DFT results

When those unreacted O-H bonds that were held in place (2 per cell) around the step O-H* + (O)2HfCl2* → (O)3HfCl* + HCl (earlier: HfCl4 binds at O-H and loses Cl as HCl, then the grafted group loses Cl as HCl to another O-H) on a-SiO2 with 4.1 surface OH sites per nm² (slab model with a cell area of 1.5 nm²) is calculated with finite-field PBEsol (remark: not checked against measurements; one small patch, and a learned potential made the glass; the product may have lower forms; each bond is taken as a local mode), the integrated molar absorption coefficient summed over their IR stretching bands (after the step, field normal to the surface) is 16 km/mol.
When those unreacted N-H bonds that were held in place (22 per cell) around the step N-MoCl4* + NH3 → N-MoCl3(NH2)* + HCl (earlier: MoCl5 binds at N-H and loses Cl as HCl; one surface proton had also moved) on β-Si3N4(0001) with 6.0 NH2 and 6.0 NH per nm² (1.5 nm² cell) is calculated with finite-field PBEsol (remark: not checked against measurements; each bond is taken as a local mode), the total IR absorption intensity of these bonds' stretches in the step's initial state (E-field along the surface normal) is 266 km/mol.